| formula | case | theory | remark | min. d(O–Hf), adsorbate O to surface Hf [Å] | largest change in O–O bond distance upon adsorption [Å] |
|---|---|---|---|---|---|
| O$_3$ adsorption complex on OH-covered amorphous HfO$_2$, with 6.7 OH groups/nm² | coverage 0.84 per nm², intact | r2SCAN+rVV10 | the gap nearly closes, so it's sensitive to the cell and method; one small patch, and a learned potential made the glass | 2.31 | 0.082 |